Simulation summary

barium lead zirconium oxide BaPbZr2O6 (space group Pmm2, #25), ε_biax = +2% in the (001) plane by LAK -> energy relative to the unstrained cell 9.245 meV/atom, mean in-plane stress, positive in tension 5.048 GPa